Calculated properties

When amorphous 38.3Al2O3·58.2SiO2·3.5Sc2O3 is calculated with r²SCAN (remark: a learned potential made the glass), the theoretical Eg including tail states is 3.85 eV.